Calculated properties

* InGa3Al2As6 (space group P3m1, trigonal): GGA-PBEsol calculated density 4.842 g/cc, avg. NN distance rNN 2.464 angstrom, length of lattice vector a 4.058 angstrom, lattice constant c 19.90 angstrom, ⟨dNN⟩ (As site, 4-fold coordination) 2.487 angstrom
* ScPb2AsO6 (space group Imm2, orthorhombic): GGA-PBE calculated density 8.260 g/cc, avg. NN distance rNN 2.039 angstrom, length of lattice vector a 5.623 angstrom, lattice parameter b 7.963 angstrom, lattice constant c 5.660 angstrom, ⟨dNN⟩ (As site, 6-fold coordination) 1.878 angstrom
* B3NAsSb (space group P3m1, trigonal): GGA-PBEsol calculated density 5.368 g/cc, avg. NN distance rNN 1.861 angstrom, length of lattice vector a 3.305 angstrom, lattice constant c 15.90 angstrom
* ordered AlP0.2Sb0.8 (space group R3m, rhombohedral): GGA-PBE calculated density 3.837 g/cc, avg. NN distance rNN 2.598 angstrom, length of lattice vector a 4.305 angstrom, lattice constant c 52.81 angstrom, ⟨dNN⟩ (Al site, 4-fold coordination) 2.640 angstrom
* KSbO2 (space group R-3m, rhombohedral): GGA-PBE calculated density 4.691 g/cc, avg. NN distance rNN 2.495 angstrom, length of lattice vector a 3.549 angstrom, lattice constant c 18.78 angstrom, ⟨dNN⟩ (Sb site, 6-fold coordination) 2.399 angstrom
* cubic BaTiO3, +1.5% uniaxial strain along [001]: GGA-PBEsol calculated density 6.088 g/cc, avg. NN distance rNN 2.155 angstrom, shortest Ba–neighbor distance in the first coordination shell 2.805 angstrom, maximum first-shell Ba–neighbour separation r_max 2.832 angstrom, mean strain normal to the load axis -0.373 %; vs measured: unstrained BaTiO3 (cubic, Pm-3m): density 6.02 g/cm³
* SrAl2NbO6 (space group R32, rhombohedral): GGA-PBE calculated density 5.223 g/cc, avg. NN distance rNN 1.969 angstrom, length of lattice vector a 5.285 angstrom, lattice constant c 13.03 angstrom, ⟨dNN⟩ (Nb site, 3-fold coordination) 2.024 angstrom
* RbLiBi2O6 (space group R32, rhombohedral): GGA-PBEsol calculated density 7.189 g/cc, avg. NN distance rNN 2.178 angstrom, length of lattice vector a 5.791 angstrom, lattice constant c 14.46 angstrom, ⟨dNN⟩ (Rb site, 3-fold coordination) 2.616 angstrom
* Nb4MoCN4 (space group R3m, rhombohedral): GGA-PBE calculated density 8.234 g/cc, avg. NN distance rNN 2.191 angstrom, length of lattice vector a 3.139 angstrom, lattice constant c 37.98 angstrom, ⟨dNN⟩ (Mo site, 6-fold coordination) 2.192 angstrom
* GeSi2C3 (space group P63mc, hexagonal): GGA-PBEsol calculated density 4.205 g/cc, avg. NN distance rNN 1.897 angstrom, length of lattice vector a 3.129 angstrom, lattice constant c 15.35 angstrom, ⟨dNN⟩ (Ge site, 4-fold coordination) 1.950 angstrom
* GaAl3O6 (space group R32): GGA-PBEsol calculated density 4.614 g/cc, avg. NN distance rNN 1.881 angstrom, length of lattice vector a 4.838 angstrom, lattice constant c 26.28 angstrom
* Al2PCl (space group R-3m, rhombohedral): GGA-PBEsol calculated density 2.648 g/cc, avg. NN distance rNN 2.588 angstrom, length of lattice vector a 3.690 angstrom, lattice constant c 19.21 angstrom, ⟨dNN⟩ (Al site, 6-fold coordination) 2.675 angstrom
* Ta3Nb4N7 (space group I4mm): GGA-PBE calculated density 11.10 g/cc, avg. NN distance rNN 2.190 angstrom, length of lattice vector a 3.109 angstrom, lattice constant c 31.34 angstrom
* LaFeO3 (space group R3m, rhombohedral): r2SCAN meta-GGA calculated density 6.692 g/cc, avg. NN distance rNN 2.060 angstrom, length of lattice vector a 5.531 angstrom, lattice constant c 6.821 angstrom, ⟨dNN⟩ (La site, 3-fold coordination) 2.575 angstrom; vs measured: LaFeO3 (orthorhombic perovskite, Pbnm, Pnma): density 6.705 g/cm³ (powder, XRD Rietveld refinement)
* HPTe3 (space group R-3, rhombohedral): GGA-PBEsol calculated density 6.403 g/cc, avg. NN distance rNN 2.352 angstrom, length of lattice vector a 6.972 angstrom, lattice constant c 15.33 angstrom, ⟨dNN⟩ (P site, 6-fold coordination) 2.816 angstrom
* TaMo (space group Cmmm, orthorhombic): GGA-PBE calculated density 13.60 g/cc, avg. NN distance rNN 2.762 angstrom, length of lattice vector a 3.233 angstrom, lattice parameter b 4.668 angstrom, lattice constant c 4.480 angstrom, ⟨dNN⟩ (Ta site, 8-fold coordination) 2.801 angstrom